Cu substituting for Hf (6-fold site) in Hf3Si2 (P4/mbm) (1 in 18) was studied in DFT (PBEsol), where its substitutional energy equals 2.95 eV.

F substituting for C (next to 6 Zr) in HfZr3Al2C2 (P3m1) (1 in 8) was studied in SevenNet-l3i5 (machine-learned potential), where its substitutional energy equals -2.19 eV.

Within SevenNet-0 (machine-learned potential), Cd_{In} (site 2 of 3) in ZnIn3AsSe4 (P1) (1 in every 12 substituted) is found to have a substitutional energy of 0.20 eV.

Ga_{Te} in SrTeO3 (strontium tellurite) (P2_1/c) (1 in every 8 substituted) was studied in r2SCAN+rVV10 (remark: doubtful: it includes the strain energy of another functional's geometry), where its substitutional energy equals 0.71 eV.

Lu substituting for Mg in antifluorite Mg2Ge (Fm-3m) (1 in 32) was studied in PET-OMAD-S (machine-learned potential), where its substitutional energy equals -0.39 eV.

Within DFT (r2SCAN), I_{S} (site 1 of 4) in 8H-zinc sulphide (1 in every 32 substituted) is found to have a substitutional energy of 2.92 eV.

Zn_{Al} (site 1 of 2) in ordered RhIn0.2Al0.8 (P4/mmm) (1 in every 16 substituted) was studied in DFT (r2SCAN), where its substitutional energy equals 1.11 eV.

Within DFT (r2SCAN), Sn_{Nb} in ordered Ta0.8Nb0.2W (P4/mmm) (1 in every 4 substituted) is found to have a substitutional energy of 1.60 eV.